Calculated properties

carbon in place of silicon close to where SiO2 meets the polar surfaces of the 4H polytype of SiC (4.9 Å into the amorphous SiO2 from interface 1, the Si face, (0001), of 4H-SiC against SiO2, at a site bonded to 4 O) was studied in HSE06 (remark: one site in one model; shallow levels aren't counted), where its charge state of lowest formation energy for EF from Ev to Ec of 4H-SiC equals 0.00 e.